formula  symmetry  system  method  remark  result
Ir₂CoNi  I4̄m2, tetragonal  -  PBEsol  -  density of states within about 0.4 eV of the Fermi level 1.321 states/eV per atom; shear modulus (Hill average) 174.0 GPa; Young's modulus (Hill average) 443.3 GPa; elastic constant C11 468.6 GPa; elastic constant C12 257.8 GPa; elastic constant C13 238.2 GPa
Sc₃SiS₂  Immm, orthorhombic  -  HSE12+SOC  -  calculated band gap 0.00 eV
ordered K₀.₅Na₀.₅NbO₃  P4mm, tetragonal  1 + 1 superlattice  WC  -  volume 12.6 Å³ per atom
GaTeSiAs  -  nanosheet, two layers, parallel, Te over Te  GLLB-SC  -  calculated band gap 1.60 eV
Nb₂PB  P6₃/mmc, hexagonal  -  PBEsol  -  volume 13.8 Å³ per atom
Na₂TiAlTe₄  P3̄m1, trigonal  2 + 2 superlattice  PBEsol+DMFT  -  largest lasting moment of a d shell in the paramagnet 0.678 μB; largest instantaneous moment of a d shell 1.668 μB; mass enhancement of the quasiparticles 1.684
OsRuAl₄  P2₁/c, monoclinic  2 + 2 superlattice  r2SCAN  -  density 7.950 g/cm³; mean distance to the nearest neighbour 2.566 Å; lattice constant a 8.300 Å; lattice constant b 7.962 Å; lattice constant c 5.047 Å; β of the conventional cell 90.02 °
CrMnAsP  P2₁, monoclinic  2 + 2 superlattice  r2SCAN  doubtful: it includes the strain energy of another functional's geometry  energy of formation -0.35 eV per atom
Cu2ScAlO4  R-3m  1 + 1 superlattice  r2SCAN  -  median energy of the optical transitions 5.785 eV
LaCeCu2Si2  P-6m2  2 + 2 superlattice  PBEsol  -  longitudinal speed of sound in a polycrystal 4.837 km/s; transverse speed of sound in a polycrystal 2.627 km/s; elastic Debye temperature 322.3 K
Th2CuAgAsPO2  Pmm2  1 + 1 superlattice  r2SCAN  -  density of states within about 0.4 eV of the Fermi level 0.030 states/eV per atom
Mn2AlGa  P4/mmm  -  rVV10  -  volume 13.3 Å³ per atom
fluorite-type NiSi₂  -  -  r2SCAN  -  Poisson's ratio (Hill average) 0.337; longitudinal speed of sound in a polycrystal 7.048 km/s; transverse speed of sound in a polycrystal 3.494 km/s; elastic Debye temperature 496.2 K
CoIr₂PdSi₂Ge₂  Pm, monoclinic  1 + 1 superlattice  BLYP  -  density of states within about 0.4 eV of the Fermi level 0.339 states/eV per atom
BeCu2SiSe2S2  Pm  2 + 2 superlattice  PBEsol  -  energy of formation -0.46 eV per atom
Sr₂Pd₂Ga  Fdd2, orthorhombic  -  GAM  -  density of states within about 0.4 eV of the Fermi level 0.517 states/eV per atom
TaWS₄  R3m, rhombohedral  2 + 2 superlattice  HSE06+D3(BJ)  -  calculated band gap 0.00 eV
UCo4Sn  F-43m  -  PBEsol  -  density of states within about 0.4 eV of the Fermi level 1.391 states/eV per atom
ordered Mo₀.₅W₀.₅Co₄Pt  P4̄m2, tetragonal  1 + 1 superlattice  PBEsol  -  density of states within about 0.4 eV of the Fermi level 1.456 states/eV per atom; spin polarisation near the Fermi level -44.18 %; largest spin moment on one atom 0.772 μB
ScCuSi  P6₃/mmc, hexagonal  -  SevenNet-0 (machine-learned potential)  -  volume 16.0 Å³ per atom
CrSCl  -  sheet, two layers, parallel, Cl over Cl  HISS  -  largest spin moment on one atom 3.024 μB
SnZnS2  -  sheet  HSE06  -  calculated band gap 1.50 eV
TiMoSe₂Te₂  P3m1, trigonal  -  r2SCAN+rVV10  -  energy of formation -0.73 eV per atom
Cd2Ti4SiC  P2/m  1 + 1 superlattice  r2SCAN  -  energy of formation -0.36 eV per atom
BaCa₂SnO  P4/mmm, tetragonal  -  MACE-MPA-0+D3(BJ) (machine-learned potential)  -  bulk modulus 52 GPa
Ca₄Cu₃Ag₃Ga₂  R3̄m, rhombohedral  2 + 2 superlattice  PBEsol  -  density of states within about 0.4 eV of the Fermi level 0.488 states/eV per atom
SrCuAlN  P4/nmm, tetragonal  -  PET-MAD-S 1.6 (machine-learned potential)  -  bulk modulus 81 GPa
Mg₂Cd₂Hg₂S₄TeSe  Cm, monoclinic  1 + 1 superlattice  r2SCAN  -  energy of formation -0.78 eV per atom
Pt2Pd2Ni2AlGa  Pmmm  1 + 1 superlattice  PET-OMat-S (machine-learned potential)  -  shear modulus (Hill average) 67.34 GPa; Young's modulus (Hill average) 179.9 GPa; Poisson's ratio (Hill average) 0.336; longitudinal speed of sound in a polycrystal 4.718 km/s; transverse speed of sound in a polycrystal 2.345 km/s; elastic Debye temperature 326.2 K
LiLa₂AuO₂S₂  P4̄m2, tetragonal  -  PBEsol  -  volume 17.4 Å³ per atom
VMoWSi₃C₆  P3m1, trigonal  2 + 2 superlattice  HSE06  -  density of states within about 0.4 eV of the Fermi level 0.284 states/eV per atom
AgGa₂S₃Br  Cm, monoclinic  -  PBEsol  -  mean electron mass 0.22 electron masses